Simulation summary

Yb5Au3 in I4/mcm by r2SCAN => plasma frequency ω_p 2.21 eV, √⟨v_F²⟩ 2.36 ×10⁵ m/s, electrical resistivity times electron MFP 26.3 ×10⁻¹⁶ Ω m², lowest plasma frequency ω_p 2.01 eV, largest principal value of ω_p 2.30 eV, resistivity × MFP along the best axis 24.5 ×10⁻¹⁶ Ω m²
YMg3Au4 in P4/mmm by r2SCAN => plasma frequency ω_p 6.92 eV, √⟨v_F²⟩ 9.52 ×10⁵ m/s, electrical resistivity times electron MFP 10.1 ×10⁻¹⁶ Ω m², lowest plasma frequency ω_p 6.77 eV, largest principal value of ω_p 7.22 eV, resistivity × MFP along the best axis 8.95 ×10⁻¹⁶ Ω m²
HfCoRhIn in F-43m by r2SCAN => plasma frequency ω_p 3.58 eV, √⟨v_F²⟩ 5.20 ×10⁵ m/s, electrical resistivity times electron MFP 20.3 ×10⁻¹⁶ Ω m²
U2Pt2In in P4/mbm by r2SCAN => plasma frequency ω_p 2.03 eV, √⟨v_F²⟩ 1.88 ×10⁵ m/s, electrical resistivity times electron MFP 25.4 ×10⁻¹⁶ Ω m², lowest plasma frequency ω_p 1.97 eV, largest principal value of ω_p 2.15 eV, resistivity × MFP along the best axis 21.7 ×10⁻¹⁶ Ω m²
Hf2MoAu in P4/mmm by r2SCAN => plasma frequency ω_p 4.85 eV, √⟨v_F²⟩ 4.78 ×10⁵ m/s, electrical resistivity times electron MFP 10.6 ×10⁻¹⁶ Ω m², lowest plasma frequency ω_p 4.69 eV, largest principal value of ω_p 4.93 eV, resistivity × MFP along the best axis 10.4 ×10⁻¹⁶ Ω m²
dhcp La in P6_3/mmc by r2SCAN => plasma frequency ω_p 3.86 eV, √⟨v_F²⟩ 3.56 ×10⁵ m/s, electrical resistivity times electron MFP 13.0 ×10⁻¹⁶ Ω m², lowest plasma frequency ω_p 3.59 eV, largest principal value of ω_p 4.34 eV, resistivity × MFP along the best axis 11.7 ×10⁻¹⁶ Ω m²
ZrRhAu in I4mm by r2SCAN => plasma frequency ω_p 3.26 eV, √⟨v_F²⟩ 3.08 ×10⁵ m/s, electrical resistivity times electron MFP 16.4 ×10⁻¹⁶ Ω m², lowest plasma frequency ω_p 2.70 eV, largest principal value of ω_p 3.50 eV, resistivity × MFP along the best axis 14.2 ×10⁻¹⁶ Ω m²
PtAu3 in C2/m by r2SCAN => plasma frequency ω_p 6.71 eV, √⟨v_F²⟩ 8.86 ×10⁵ m/s, electrical resistivity times electron MFP 10.2 ×10⁻¹⁶ Ω m², lowest plasma frequency ω_p 6.42 eV, largest principal value of ω_p 6.89 eV, resistivity × MFP along the best axis 8.97 ×10⁻¹⁶ Ω m²
SrPtGa2Si in Imm2 by r2SCAN => plasma frequency ω_p 5.03 eV, √⟨v_F²⟩ 7.66 ×10⁵ m/s, electrical resistivity times electron MFP 15.6 ×10⁻¹⁶ Ω m², lowest plasma frequency ω_p 4.15 eV, largest principal value of ω_p 5.51 eV, resistivity × MFP along the best axis 13.3 ×10⁻¹⁶ Ω m²
Sc2ZnGa9 in P4/mmm by r2SCAN => plasma frequency ω_p 6.16 eV, √⟨v_F²⟩ 7.97 ×10⁵ m/s, electrical resistivity times electron MFP 11.1 ×10⁻¹⁶ Ω m², lowest plasma frequency ω_p 5.64 eV, largest principal value of ω_p 6.40 eV, resistivity × MFP along the best axis 10.7 ×10⁻¹⁶ Ω m²
ScNiZnAl in F-43m by r2SCAN => plasma frequency ω_p 4.22 eV, √⟨v_F²⟩ 4.85 ×10⁵ m/s, electrical resistivity times electron MFP 13.8 ×10⁻¹⁶ Ω m²
Ca3Y in P-6m2 by r2SCAN => plasma frequency ω_p 1.57 eV, √⟨v_F²⟩ 2.72 ×10⁵ m/s, electrical resistivity times electron MFP 58.2 ×10⁻¹⁶ Ω m², lowest plasma frequency ω_p 1.05 eV, largest principal value of ω_p 1.77 eV, resistivity × MFP along the best axis 46.0 ×10⁻¹⁶ Ω m²